Calculated properties

At the r²SCAN level, a (11$\bar{2}$0) surface slab of In$_2$PSb (about 8 Å thick (on the ordered crystal's own axes)) shows a density of states within about 0.2 eV of the Fermi level of 0.451 states/eV per atom.